When monoclinic CdCl$_5$MnNa in #15 is calculated with r2SCAN+U+rVV10 shifted to the HSE06 gap, the refractive index at 589 nm (perpendicular to the bc plane) is 1.75, the refractive index at 589 nm (along b) is 1.77 and the refractive index at 589 nm (along c) is 1.77.

We ran DFT-r2SCAN on rhombohedral calcium iridate in #148 and found that its mean Bader charge (Ca) is 1.59 e, its mean Bader charge (Ir) is 1.72 e and its mean Bader charge (O) is -1.10 e.

When C10H8CuN2O6V2 in P-1 is calculated with r2SCAN+rVV10, the other spins edge below the valence band top is 0.16 eV and the other spins edge above the conduction band bottom is 0.85 eV.

When monoclinic BeGe$_2$NiO$_6$ in #15 is calculated with r2SCAN+U shifted to the HSE06 gap, the refractive index at 589 nm (at 13° from a) is 1.80, the refractive index at 589 nm (at 35° from c) is 1.81 and the refractive index at 589 nm (along b) is 1.83.

When monoclinic AgLa$_2$Sn in #11 is calculated with DFT-r2SCAN, the mean Bader basin volume (La) is 27.3 Å³, the mean Bader basin volume (Ag) is 30.3 Å³ and the mean Bader basin volume (Sn) is 38.9 Å³.

We ran DFT-r2SCAN on beta-erbium dihydride and found that its mean Bader basin volume (Er) is 15.9 Å³ and its mean Bader basin volume (H) is 8.6 Å³.

We ran r2SCAN+U on rhombohedral FeNi$_2$O$_6$Pd in #146 and found that its electrons per atom (filled shells, Ni 3d) is 8.1, its band centre from the Fermi level (filled shells, Ni 3d) is -3.05 eV, its electrons per atom (filled shells, Fe 3d) is 5.7, its band centre from the Fermi level (filled shells, Fe 3d) is -5.74 eV, its electrons per atom (filled shells, Pd 4d) is 7.9 and its band centre from the Fermi level (filled shells, Pd 4d) is -4.08 eV.

We ran r2SCAN+rVV10 shifted to the HSE06 gap on tetragonal ordered CsBr$_{0.2}$Cl$_{0.8}$ in #87 and found that its onset of direct absorption at 1 per μm is 5.98 eV, its calculated onset above band gap is 0.21 eV, its onset of direct absorption at 10 per μm is 6.51 eV, its direct absorption at 589 nm is 0.00 per μm and its efficiency of an ideal solar cell 0.5 μm thick by direct absorption is 0.0 %.